First-principles data

CeNi2P2 (I4/mmm), +0.8% (100) biaxial strain by PBEsol => average volume per atom 14.3 Å^3/atom
La2AgAuSn4 (Amm2), using the La2AgAuGa4 cell parameters by r²SCAN => mean distance to the closest neighbouring atom 2.800 Å, average nearest-neighbor distance at the 5-coordinate Sn site 2.790 Å
Cu8Ge (I4/mmm) by PET-MAD-S 1.6 (machine-learned potential) => average volume per atom 11.9 Å^3/atom
Ru2NiSn (P4/mmm) by PBEsol => average volume per atom 14.1 Å^3/atom